formula  system  theory  remark  result
β-Si3N4(0001) with 6.0 OH and 6.0 NH per nm², carrying the product of O-H* + Mo(PhEt)2 → O-Mo(PhEt)(PhEt·H)*  reaction Mo(PhEt)(PhEt·H)* + H2 → Mo(PhEt·H)(H2)* + PhEt (with the co-reactant's H-H bond parted), 1.50 nm² periodic slab model  HSE06-D3(BJ)//r2SCAN+rVV10  not checked against measurements; the reference surface relaxed to a lower form; the slab has a lower form; the surface rearranged as it relaxed  net reaction energy with reactants and products at infinite separation 0.38 eV
bare Cu(111) surface  reaction Ru(tmm)(CO)3 → Ru(tmm)(CO)2* + CO* (Ru(tmm)(CO)3 = tricarbonyl(trimethylenemethane)ruthenium) at a full inhibitor layer of aniline (bound by aniline → C6H6N* + ½ H2; 5.4 per nm²), less one molecule per cell,, 1.48 nm² periodic slab, gas held at 10 Pa  transition-state theory on r2SCAN+rVV10  not checked against measurements; a surface atom is drawn up, over an unknown barrier; from a constrained structure, not a true saddle; with estimated vibrations  log₁₀ of the Arrhenius prefactor for the surface reaction starting from the adsorbed state, in s⁻¹, at 250 °C 12.6; log10 of the rate constant from the adsorbed state in s⁻¹ at 250 °C -19.7
methylated amorphous SiO2 (a model of SiOCH), with 2.8 Si-CH3 and 1.4 OH per nm², carrying the product of O-H* + Mo(PhEt)2 → O-Mo(PhEt)(PhEt·H)*  reaction Mo(PhEt)(PhEt·H)* + H2 → MoH(PhEt)* + PhEt·H2, 1.45 nm² cell  ωB97M-V//r2SCAN+rVV10  not checked against measurements; a lower path may exist; one patch of a glass that a learned potential made; the precursor's own reaction is doubtful; the slab may have a lower form  transition-state energy relative to the adsorbed state 1.22 eV; ΔE‡ relative to the separated reactants 1.13 eV
clean TiN(100) surface  reaction ZrCp(NMe2)3 → Zr(C5H5)(NMe2)2* + NMe2* (ZrCp(NMe2)3 = (cyclopentadienyl)tris(dimethylamido)zirconium) at a full inhibitor layer of aniline (bound by aniline → C6H6N* + ½ H2; 4.5 per nm²), 1.78 nm² periodic slab model  rev-vdW-DF2//r2SCAN+rVV10  not checked against measurements; from a constrained structure, not a true saddle; its electronic state is in doubt; the inhibitors move aside, over an unknown barrier  transition-state energy relative to the adsorbed state 5.07 eV
bare Pt(111) surface  reaction C4H10O3P* + H2O → BuPO3H2 + OH* at a full inhibitor layer of butylphosphonic acid (bound by BuPO3H2 → PC4H10O3* + ½ H2; 4.8 per nm²), 1.67 nm² periodic slab model  rev-vdW-DF2//r2SCAN+rVV10  r2SCAN+rVV10 missed its lab check on layers' densities and losses; a higher saddle may lie on the way  transition-state energy relative to the adsorbed state 1.56 eV; ΔE‡ relative to the separated reactants 1.25 eV
bare W(110) surface  reaction MoCl5 → MoCl4* + Cl* at a full inhibitor layer of acetone (bound by acetone → C3H5O* + ½ H2; 4.7 per nm²), 1.48 nm² periodic slab model  optB88-vdW//r2SCAN+rVV10  not checked against measurements; a product has no bond to the surface, and might desorb; the inhibitors move aside, over an unknown barrier  reaction energy before product desorption, relative to the separated reactants -1.37 eV
amorphous WO₃ slab with a surface OH density of 4.1 per nm², modeling the native oxide on tungsten  reaction Si(nPr)(OMe)3 → Si(nPr)(OMe)2* + OMe* (Si(nPr)(OMe)3 = trimethoxy(propyl)silane), 1.46 nm² periodic slab, gas held at 10 Pa  transition-state theory on r2SCAN+rVV10  this method missed its lab check on sticking probabilities; a higher saddle may lie on the way; an unconfirmed saddle; from a constrained structure, not a true saddle; one patch of a glass that a learned potential made; the product can fall back, so it assumes a further step that takes 1 s; with estimated vibrations  common logarithm of the net per-site reaction rate in s⁻¹ at 150 °C, competition from other reactions ignored -3.6; common logarithm of the net per-site reaction rate in s⁻¹ at 250 °C, competition from other reactions ignored -6.4; common logarithm of the net per-site reaction rate in s⁻¹ at 350 °C, competition from other reactions ignored -8.3; common logarithm of the net per-site reaction rate in s⁻¹ at 450 °C, competition from other reactions ignored -9.7
a-HfO₂ slab with 6.7 surface OH per nm²  reaction CHO2* + H2O → HCOOH + OH* at a full inhibitor layer of HCOOH (bound by HCOOH + OH* → CHO2* + H2O; 6.7 per nm²), 1.19 nm² periodic slab model  ωB97M-V//r2SCAN+rVV10  r2SCAN+rVV10 missed its lab check on layers' densities and losses; one patch of a glass that a learned potential made  reaction energy before product desorption, relative to the separated reactants -0.25 eV; net reaction energy with reactants and products at infinite separation 0.64 eV; by-product desorption energy 0.89 eV
Ru(0001) surface covered by disordered RuO₂ with 3.8 OH/nm² (Ru native-oxide model)  reaction RuCp2 → Ru(C5H5)* + C5H5* (RuCp2 = bis(cyclopentadienyl)ruthenium), 1.57 nm² periodic slab model  r2SCAN+rVV10  this method missed its lab check on barriers; a lower path may exist; a structure isn't fully relaxed; one patch of a glass that a learned potential made; the saddle may be that of another motion  transition-state energy relative to the adsorbed state 1.58 eV; ΔE‡ relative to the separated reactants 0.47 eV
bare Mo(110) surface  reaction AlCl3 → AlCl* + Cl* + Cl* at a full inhibitor layer of (dimethylamino)trimethylsilane (bound by SiMe3(NMe2) → SiC5H14N* + ½ H2; 2.0 per nm²), 1.54 nm² periodic slab, gas held at 10 Pa  transition-state theory on rev-vdW-DF2//r2SCAN+rVV10  not checked against measurements; a higher saddle may lie on the way; the inhibitors move aside, over an unknown barrier; with estimated vibrations  log10 of the rate constant from the adsorbed state in s⁻¹ at 250 °C 12.3
bare Ru(0001)  bis(cyclopentadienyl)dimethylhafnium adsorbed on a full inhibitor layer of (dimethylamino)trimethylsilane (bound by SiMe3(NMe2) → SiC5H14N* + ½ H2; 1.9 per nm²), less one molecule per cell,, 1.57 nm² cell  transition-state theory on optB88-vdW//r2SCAN+rVV10  not checked against measurements; the inhibitors move aside, over an unknown barrier; with estimated vibrations  Arrhenius activation energy of molecular desorption at 250 °C 1.27 eV; log10(k_des/s⁻¹) for molecular desorption at 150 °C 5.2; log10(k_des/s⁻¹) for molecular desorption at 250 °C 8.1; log10(k_des/s⁻¹) for molecular desorption at 350 °C 10.1
hydroxylated w-ZnO(0001) with 5.6 bridging OH nm⁻²  HfCl4 adsorbed on a full inhibitor layer of (dimethylamino)trimethylsilane (bound by SiMe3(NMe2) + H* → SiC3H9* + C2H7N; 2.8 per nm²), 1.44 nm² periodic slab model  rev-vdW-DF2//r2SCAN+rVV10  not checked against measurements; it binds more strongly between the inhibitors; the polar slab has an unscreened field  adsorption energy of the intact molecule, negative when bound -0.29 eV
bare WC(0001) with an outermost W layer  reaction Ru(dmbd)(CO)3 → Ru(dmbd)(CO)2* + CO* (Ru(dmbd)(CO)3 = tricarbonyl(2,3-dimethylbutadiene)ruthenium), 0.88 nm² periodic slab, gas held at 10 Pa  transition-state theory on r2SCAN+rVV10  this method missed its lab check on sticking probabilities; a lower path may exist; other bonds change too; the product can fall back, so it assumes a further step that takes 1 s  common logarithm of the net per-site reaction rate in s⁻¹ at 150 °C, competition from other reactions ignored -2.4; common logarithm of the net per-site reaction rate in s⁻¹ at 250 °C, competition from other reactions ignored -1.8; common logarithm of the net per-site reaction rate in s⁻¹ at 350 °C, competition from other reactions ignored -1.4; common logarithm of the net per-site reaction rate in s⁻¹ at 450 °C, competition from other reactions ignored -1.0
amorphous Si₂N₂O (1.7 NH₂/nm², 3.4 OH/nm², 3.4 NH/nm²)  reaction O-H* + Hf(NMe2)4 → O-Hf(NMe2)3* + HNMe2 (Hf(NMe2)4 = tetrakis(dimethylamido)hafnium) at a full inhibitor layer of (dimethylamino)trimethylsilane (bound by SiMe3(NMe2) + H* → SiC3H9* + C2H7N; 2.5 per nm²), less one molecule per cell,, 1.18 nm² periodic slab model  optB88-vdW//r2SCAN+rVV10  not checked against measurements; its edge-sharing tetrahedra may be unusually reactive; one patch of a glass that a learned potential made; the slab has a lower form  ΔE‡ relative to the separated reactants -0.48 eV; transition-state energy relative to the adsorbed state 0.65 eV; shift of the transition-state energy by the inhibitor, inhibited less uninhibited surface, each at its best site 1.03 eV; reaction energy before product desorption, relative to the separated reactants -1.51 eV; net reaction energy with reactants and products at infinite separation -0.80 eV
disordered RuO2 layer on Ru(0001), with 3.8 OH per nm² (a model of ruthenium's native oxide) versus amorphous Si3N4 with 4.3 NH2 and 4.3 NH per nm²  initial uptake of tris(acetylacetonato)ruthenium with no inhibitor, P_prec = 10 Pa  transition-state theory on r2SCAN+rVV10 (no better than guessing on published processes)  this method missed its lab check on sticking probabilities; first steps on ideal surfaces, not a film's selectivity; one patch of a glass that a learned potential made; the limits are for a further step that takes 1 s or no time; the slab has a lower form; this approach missed its lab check on selectivity; uptake on oxidised Ru may be too low  lower limit of log10(uptake rate on oxidized Ru / uptake rate on Si₃N₄) at 150 °C 11.6; upper bound on log10(r_ox-Ru/r_Si₃N₄) at 150 °C 14.2
Cu2O(100) with 5.6 bridging OH per nm² (a model of copper's native oxide), carrying the product of CoCp(CO)2 → C7H4CoO2* + H* (by C-H scission)  reaction Co(CO)2(C5H4)* + H2 → Co(CO)(C5H4)(H2)* + CO (with the co-reactant's H-H bond parted), 1.43 nm² cell, gas at 10 Pa  transition-state theory on r2SCAN+rVV10  not checked against measurements; a higher saddle may lie on the way; a spin crossing wasn't calculated; an approximate top, which may be no true saddle; its electronic state is in doubt; the precursor's own reaction is doubtful; with estimated vibrations  common logarithm of the net per-site reaction rate in s⁻¹ at 150 °C, competition from other reactions ignored -16.2; common logarithm of the net per-site reaction rate in s⁻¹ at 250 °C, competition from other reactions ignored -12.3; common logarithm of the net per-site reaction rate in s⁻¹ at 350 °C, competition from other reactions ignored -9.7; common logarithm of the net per-site reaction rate in s⁻¹ at 450 °C, competition from other reactions ignored -7.8